compound	case	method	remark	result
a-InGaO (In:Ga = 2:1)	In atom (bonded to 5 O; 3.34 Å from the defect) at interstitial H (charge -1; as H on metal; nearest metals Ga at 1.7 Å, In at 2.2 Å, In at 2.8 Å, Ga at 2.9 Å and Ga at 3.1 Å)	LAK on r2SCAN geometries	such values missed their lab check, which had only other elements; a learned potential made the glass; the structure isn't a minimum in HSE06; usually not the lowest form at this charge	QCC C_Q for In-115 183 MHz
a-InZnO (In:Zn = 5:1)	In atom (with a share of the trapped electrons; neighbours O at 2.11, 2.17, 2.24, 2.26 and 2.34 Å; nearest metal In at 2.91 Å; 2.42 Å from the defect) at an O vacancy holding one H (charge -1; as H on metal; the missing O was bonded to 4 In; nearest metals In at 2.0 Å, In at 2.2 Å, In at 2.3 Å, In at 2.4 Å and Zn at 3.3 Å)	LAK on r2SCAN geometries	such values missed their lab check, which had only other elements; a learned potential made the glass; it may ionize in a larger cell; metals trap two of the electrons, and in HSE06 such forms are almost never as stable as charge +1	QCC C_Q for In-115 189 MHz; η_Q 0.53